Calculated properties

r2SCAN predicts that hafnium titanium zinc nitride (HfTi₂ZnN) (P4/mmm) has a bulk/shear modulus ratio of 2.44.

HSE06+SOC predicts that electron transport in Bi₃AsTe₆ (R3m) has a maximum PF/τ at 300 K of 4.0 ×10¹⁰ W/(m K² s), a maximum PF/τ at 600 K of 9.1 ×10¹⁰ W/(m K² s) and a maximum PF/τ at 900 K of 19 ×10¹⁰ W/(m K² s).

HSE06+SOC predicts that holes in BaY2O4 (Pnma) has a maximum PF/τ at 900 K of 19 ×10¹⁰ W/(m K² s).

HSE06+SOC gives Ag2HgSnSe2S2 (Fmm2) an intrinsic S at 300 K of -640 μV/K, an intrinsic S at 600 K of -345 μV/K and an intrinsic S at 900 K of -232 μV/K.